First-principles data

compound  symmetry  case  functional  remark  result
the transition state of the gas-phase protolysis Al(CH3)2Cl + HCOOH → Al(HCOO)(CH3)2 + HCl  -  singlet path  ωB97X-D3(BJ)  -  imaginary frequency ν‡ (absolute value) 166 cm-1; net charge of the first reactant fragment from Hirshfeld population analysis 0.13 e
first intermediate in the aqueous cleavage of the Si-O bond of Si(OSiH3)2F-OSiH3 (a cluster model of SiO2) by two HF  -  3 further explicit waters, etchant at 1 mol/L, its parts already together, associative path; at this point: adduct  B3LYP-D4/C-PCM  -  internuclear distance of the scissile Si–O bond to the leaving group 1.689 Å
wurtzite GaN  -  Ga vacancy, μ_tot(q = -2) = 1 μB, μ_tot(q = -3) = 0 μB  r²SCAN  such barriers missed their lab check, and real ones can be far lower  classical barrier for electron capture at charge state -2 (configuration-coordinate diagram) 0.01 eV; Marcus electron-capture barrier, q = -2 0.03 eV; hole capture barrier from Marcus theory (initial charge state -3) 1.09 eV
thermal ALD of NiSi2 on Si-terminated NiSi2(111) from NiCp2, then SiH4, then H2  -  doses: 10 Pa for 2 s then 100 Pa for 10 s then 100 Pa for 10 s, with 5 s purges  a mean-field microkinetic model on rev-vdW-DF2 (worse than guessing on published processes)  this model missed its lab check; growth from the precursor alone may be false; the model has no sink for the precursor's carbon, so any that stays limits growth; rests on which adsorbates are assumed to crowd each other; the precursor may go on decomposing, so the real window may end far lower; the film may be impure; a dose's limit may be the assumed depth at some temperatures  lowest deposition temperature within the ALD window, scanned from 50 to 400 °C 400 °C
gas-phase dissociative ionization e⁻ + W(NtBu)(NMe2) → W(NMe2) + NtBu⁺ (rearranged) + 2 e⁻  -  -  B2GP-PLYP-D3(BJ)//ωB97X-D3(BJ)  not checked against measurements; a ground state's spin is unsure  thermochemical threshold at 0 K 11.57 eV
InGaZnO4 quenched into the amorphous state at 3 K ps⁻¹  -  O atom (bonded to 1 In, 1 Ga and 1 Zn; 3.84 Å from the defect) at interstitial H (charge +1; as a hydroxyl; nearest metals In at 2.5 Å, In at 2.7 Å, In at 2.7 Å, Zn at 2.7 Å and Ga at 2.7 Å)  HSE06 on r2SCAN geometries  such values missed their lab check; a learned potential made the glass  C_Q(¹⁷O) 5.53 MHz
isolated system of one neutral carbon atom and one neutral ruthenium atom  -  lowest potential curve found, separated-atom asymptote set to zero  scalar-relativistic CCSD(T)  not checked against measurements  interaction potential at an internuclear distance of 1 Å 25.43 eV; interaction potential at an internuclear distance of 1.1 Å 10.85 eV; interaction potential at an internuclear distance of 1.2 Å 2.516 eV; interaction potential at an internuclear distance of 1.3 Å -2.200 eV; interaction potential at an internuclear distance of 1.4 Å -4.731 eV
aqueous half-reaction [Ce(C3H3O4)(OH)(H2O)6]²⁺ + H2O + e⁻ ⇌ [Ce(C3H2O4)(H2O)8]⁺  -  ligand, in any protonation state: malonate  r2SCAN-D4/SMD//B3LYP-D4 with no outer waters and a literature proton hydration energy  the same calculation in ωB97M-V/SMD missed its lab check; the method's mean absolute error on like measurements is 0.26 V; Ce's f orbital was held fixed, which can move it by several kJ/mol  standard reduction potential E° versus the standard hydrogen electrode 0.85 V
surface-hydroxylated m-HfO2(-111) (2.3 OH_t and 2.3 OH_br per nm²)  -  C atom (bonded to H, N and C) of intact adsorbed pyrrole, at a coverage of 0.76/nm²  HSE06 ΔSCF on r2SCAN+rVV10 geometries  its lab check passed, but had no case like this  C 1s BE (vs. E_vac of the adsorbate-free surface, one-point calibration to experiment) 290.39 eV
adsorbed Bi atom (Bi_ad) on free-standing monolayer 1T-PtS2  -  -  r2SCAN+rVV10  -  thermodynamically stable charge state with the Fermi level at mid-gap 0.00 e
amorphous In-Ga oxide (In:Ga = 1:1)  -  O atom (bonded to 2 In and 1 Ga; 3.38 Å from the defect) at interstitial H (charge -1; as a hydroxyl; nearest metals In at 2.4 Å, Ga at 2.5 Å, In at 2.5 Å, In at 2.7 Å and Ga at 3.0 Å)  LAK on r2SCAN geometries  such values missed their lab check; a learned potential made the glass; metals trap two of the electrons, and in HSE06 such forms are almost never as stable as charge +1; includes a lasting rearrangement of the glass  C_Q(¹⁷O) 4.64 MHz
(101) surface of α-cristobalite SiO2 with a single-silanol density of 4.9 nm⁻²  -  etch step (*NH)(*O)2SiF + CH3F(g) → (*NH)(*O)SiF2 + *OCH3 (CH3F breaking the Si-O back bond; NH in place of one of the site's O neighbours), 1.63 nm² surface cell  rev-vdW-DF2//r2SCAN+rVV10  r2SCAN+rVV10 missed its lab check on barriers  activation energy Ea with respect to the adsorbed reactant state 3.20 eV; transition state energy ETS referenced to the free reactants 2.78 eV; reverse activation energy 1.67 eV
Ca2Pd2Ga  C2/c  r2SCAN structure, axes b < c < a  PBEsol  -  resistivity × mean free path (constant MFP, based on direction-averaged conductivity) 33.5 ×10⁻¹⁶ Ω m²
surface reaction BH2OC(CF3)(CHC(CF3)(O))(ads) → hfac(ads) + BH2(ads) on Rh(211)  -  hfac: hexafluoroacetylacetonate  optB88-vdW//rev-vdW-DF2  not checked against measurements  ΔE of reaction with adsorbates at infinite separation 0.19 eV
wurtzite OZn  P6_3mc  substitutional As on the Zn site, defect charge +3, concentration 1e20 cm⁻³, carrier-phonon scattering not included  r2SCAN + T-matrix and Boltzmann transport  this method missed its lab check on dopants that give free carriers; the defect's scattering is probably a little low  average phonon-defect scattering rate at 1.5 THz due to force-constant changes only 4.6 ns⁻¹; average phonon-defect scattering rate at 2 THz due to force-constant changes only 27 ns⁻¹; average phonon-defect scattering rate at 3 THz due to force-constant changes only 120 ns⁻¹; average phonon-defect scattering rate at 4 THz due to force-constant changes only 100 ns⁻¹
amorphous Ga2O3 containing one interstitial O2 molecule  -  site by a void, relaxed structure for q = 0: triplet O2, zero metal coordination on each O  HISS  a learned potential made the glass; not checked against measurements, and a related check on crystals missed; one site in one model  trap depth Ec − Et (0/2-) 1.46 eV; trap depth Ec − Et (0/-) 1.44 eV; trap depth Ec − Et (-/2-) 1.48 eV
β-Si3N4(0001) terminated with 6.0 NH2 and 6.0 NH groups per nm²  -  reaction N-SiH2I* + N → N-SiHI* + NH (hydrogen abstraction by a radical; following N-H* + SiH2I2 → N-SiH2I* + HI; the grafted Si is bonded to one NH of the surface), 1.50 nm² supercell  r2SCAN+rVV10  not checked against measurements  reaction energy from separated reactants to separated products 0.22 eV; ΔE_rxn from separated reactants to products still adsorbed on the surface 0.00 eV; ΔE_des (gaseous product) 0.22 eV
reaction ring-C6* → chain-C6* on Si-terminated C54-TiSi2(111)  -  chain-C6: a chain of bare carbon atoms, ring-C6: a ring of bare carbon atoms  rev-vdW-DF2  the surface itself rearranges  C–C separation in the transition state of the bond undergoing scission 2.10 Å; magnitude of the TS imaginary frequency with the slab atoms held fixed 320 cm-1; net Bader charge of the adsorbate at the transition state -4.70 e; zero-point energy correction to the forward activation energy -0.09 eV
amorphous Ga-Zn-O with Ga:Zn = 1:5  -  Zn atom (bonded to 4 O; 3.62 Å from the defect) at an O vacancy (charge 0; the missing O was bonded to 1 Ga and 2 Zn; nearest metals Ga at 1.6 Å, Zn at 1.6 Å, Zn at 1.7 Å, Zn at 3.2 Å and Ga at 3.3 Å)  LAK on r2SCAN geometries  such values missed their lab check; a learned potential made the glass  ⁶⁷Zn quadrupole coupling constant (C_Q) 23.6 MHz
otherwise H-terminated Si(001)-2×1  -  band of the Ge-O stretch of OH bonded to Ge (one mode per cell) at the reacting site after the step H2O(g) → OH* + H* (at the two atoms of one dimer (bare Ge and bare Ge)), cell area 2.4 nm²  rev-vdW-DF2  the product may have lower forms  ω_harm 608 cm-1
gas-phase dissociative ionization e⁻ + Sn(OEt) → Sn⁺ + OEt + 2 e⁻  -  -  r2SCAN-D4//ωB97X-D3(BJ)  not checked against measurements; a structure keeps a stray imaginary mode  thermochemical threshold at 0 K 10.29 eV
H-terminated 4H-SiC(0001) (one H per surface Si atom)  -  Mo(CO)6 adsorbed, supercell area 0.98 nm², p_gas = 10 Pa  transition-state theory on optB88-vdW//r2SCAN+rVV10  not checked against measurements; on the hexagonally stacked one of this polytype's two terraces  log10(θ) at adsorption-desorption equilibrium for the intact molecule, 250 °C, reactions ignored -9.4
ligand redistribution Ir(CH2CHCH2)(CO)3(g) + Al(CH3)3(g) → Ir(CH3)(CO)3(g) + Al(CH2CHCH2)(CH3)2(g)  -  -  ωB97X-D3(BJ)  -  length of the first reactant's iridium–carbon bond undergoing reaction 2.13 Å; Mayer bond order of the first reactant's reacting iridium–carbon bond 1.79; Ir partial charge in the first reactant (Hirshfeld scheme) 0.07 e; bond distance d(Al–C) (reactant 2, reacting bond) 1.96 Å; Al-C Mayer BO (reacting bond, reactant 2) 1.05; net atomic charge of Al in the second reactant from Hirshfeld analysis 0.59 e
one Mn atom on substrate-free monolayer 1H-WS2 with one vacant W site  -  adatom binding site, substrate supercell of 80 atoms  HSE06+rVV10 on r2SCAN+rVV10 geometries  -  highest occupied eigenvalue aligned to the electrostatic vacuum potential on the atom's side -5.53 eV; LUMO level, with the atom-side vacuum level as zero -4.69 eV